When the (10-10) facet of Mg6RhBi2 (P-62m) (7.0 Å thick) is calculated with optB88-vdW (remark: doubtful), the E_vac − EF is 3.64 eV.
When the (010) facet of La3Al3Si (Imm2) (11.0 Å thick) is calculated with HSE, the E_vac − EF is 3.37 eV.